We ran rev-vdW-DF2 on Ta in place of one Si atom 4.6 Å below the Si/Ti-terminated C54-TiSi2(131) surface (axes a < b < c) and found that its vertical offset of Ta above the highest atoms of the clean substrate is -4.72 Å, its off-site relaxation distance of tantalum is 0.15 Å, its nearest-neighbor Ta–Ti distance is 2.59 Å, its nearest-neighbor Ta–Si distance is 2.64 Å, its Ta Bader charge is 0.30 e and its max. host atom displacement is 0.10 Å.